First-principles data

Formula, Case, Functional, Remark, Energy relative to the wurtzite film [meV per formula unit]
"Mg/Ta co-substituted AlN in the layered hexagonal phase, kept flat, with cation-site fractions of 25% and 12.5%, respectively", "lattice-matched in plane to wurtzite (0001), biaxially strained by -2%, one SQS supercell (Al30Mg12Ta6N48)", DFT-LDA, not checked against measurements, 339.2
"layered hexagonal GaN doped with 16.7 cat% La, held flat", "lattice-matched in plane to wurtzite (0001), biaxially strained by +1%, one SQS supercell (Ga40La8N48)", DFT-LDA, not checked against measurements, 418.4
"layered hexagonal Al0.75Sc0.25N doped with 16.7 cat% Y, held flat", "lattice-matched in plane to wurtzite (0001), biaxially strained by +3%, one SQS supercell (Al28Sc12Y8N48)", GGA-PBEsol, not checked against measurements, 65.6
"layered hexagonal AlN doped with 16.7 cat% Gd, held flat", "lattice-matched in plane to wurtzite (0001), biaxially strained by +2%, one SQS supercell (Al40Gd8N48)", HSE06 on r2SCAN+rVV10 geometries, not checked against measurements, 308.9
"layered hexagonal AlN doped with 8.33 cat% Lu, held flat", "lattice-matched in plane to wurtzite (0001), biaxially strained by +2%, one SQS supercell (Al44Lu4N48)", r²SCAN, not checked against measurements, 267.5
"layered hexagonal AlN doped with 33.3 cat% Gd, held flat", "lattice-matched in plane to wurtzite (0001), biaxially strained by -1%, one SQS supercell (Al32Gd16N48)", r²SCAN, not checked against measurements, 416.3
"layered hexagonal GaN doped with 33.3 cat% Sc, held flat", "lattice-matched in plane to wurtzite (0001), biaxially strained by -3%, one SQS supercell (Ga32Sc16N48)", r2SCAN+rVV10, not checked against measurements, 505.1
layered hexagonal (held flat) GaN with Lu on 16.7% of the cation sites, "clamped to the wurtzite phase's (0001) plane at -1% biaxial strain, one quasi-random Ga40Lu8N48 cell", GGA-PBEsol, not checked against measurements, 481.0
layered hexagonal (held flat) AlN with Lu on 33.3% of the cation sites, "clamped to the wurtzite phase's (0001) plane at -1% biaxial strain, one quasi-random Al32Lu16N48 cell", GGA-PBEsol, not checked against measurements, 347.0
layered hexagonal (held flat) AlN with Sc on 50% of the cation sites, "clamped to the wurtzite phase's (0001) plane at +1% biaxial strain, one quasi-random Al24Sc24N48 cell", r2SCAN+rVV10, not checked against measurements, 40.9
"layered hexagonal AlN doped with 33.3 cat% Sc, held flat", "lattice-matched in plane to wurtzite (0001), biaxially strained by +1%, one SQS supercell (Al32Sc16N48)", DFT-LDA, not checked against measurements, 117.0
layered hexagonal (held flat) Al0.67Sc0.33N with Ga on 8.33% of the cation sites, "clamped to the wurtzite phase's (0001) plane at +2% biaxial strain, one quasi-random Al28Sc16Ga4N48 cell", r²SCAN, not checked against measurements, 141.0
layered hexagonal (held flat) Al0.75Sc0.25N with Ga on 16.7% of the cation sites, "clamped to the wurtzite phase's (0001) plane at +2% biaxial strain, one quasi-random Al28Sc12Ga8N48 cell", r²SCAN, not checked against measurements, 215.9
"layered hexagonal AlN doped with 41.7 cat% Sc, held flat", "lattice-matched in plane to wurtzite (0001), biaxially strained by +3%, one SQS supercell (Al28Sc20N48)", GGA-PBEsol, not checked against measurements, 3.7
"Zn/Si co-substituted AlN in the layered hexagonal phase, kept flat, with cation-site fractions of 8.33% and 8.33%, respectively", "lattice-matched in plane to wurtzite (0001), biaxially strained by 0%, one SQS supercell (Al40Zn4Si4N48)", GGA-PBEsol, not checked against measurements, 415.5
layered hexagonal (held flat) AlN with La on 8.33% of the cation sites, "clamped to the wurtzite phase's (0001) plane at 0% biaxial strain, one quasi-random Al44La4N48 cell", r²SCAN, not checked against measurements, 444.3